Bi4As2S3 (P-3m1) was studied in LDA, where its volume per atom equals 25.1 A^3/atom. La3Pt3InGaSn (Pm) (-4.5% biaxial strain in the (100) plane) was studied in r2SCAN, where its N(E) within ~0.2 eV of E$_{F}$ equals 0.516 states/eV per atom, its strain energy per atom equals 50.15 meV atom⁻¹ and its mean in-plane stress σ$_{∥}$ (positive = tensile) equals -8.024 GPa. Within r2SCAN, orthorhombic HfIrNiSi$_{2}$ (Cccm, #66) is found to have a N(E) within ~0.2 eV of E$_{F}$ of 0.381 states/eV per atom. Within DD-r²SCANH, BaAl2TiO6 (R-3) is found to have a calculated minimum direct energy gap of 6.506 eV. Within r2SCAN, tetragonal NaLiZnTe$_{2}$ (I$\bar{4}$m2, #119) is found to have a conduction-band effective mass of 0.17 m0. rock-salt ScSe (Fm-3m) (-4.5% biaxial strain in the (111) plane, other dimensions held) was studied in TASK, where its N(E) within ~0.2 eV of E$_{F}$ equals 0.507 states/eV per atom and its Fermi-surface average of v$_{F}$ equals 7.436 10⁵ m/s. monoclinic La$_{3}$Ru$_{2}$Pb$_{3}$ (C2/m, #12) was studied in HSE06, where its formation energy from the elements equals -0.56 eV/atom. Sc2InAlN4 (P4mm) was studied in PBEsol, where its volume per atom equals 11.0 A^3/atom. Within PBEsol, cubic LiNbRuPb (F$\bar{4}$3m, #216) is found to have a K$_{0}$ of 155 GPa. C11b Cr$_{2}$Al (-1% uniaxial strain along [100]) was studied in PBEsol, where its volume per atom equals 12.2 A^3/atom. tetragonal FeCo$_{8}$ (I4/mmm, #139) (+1.6% uniaxial strain along [100]) was studied in rMS-RPBEl, where its net magnetization equals 1.85 μ_B/atom. Ga2AlAsP2 (C2221) was studied in PBEsol, where its ε(0) equals 12.6.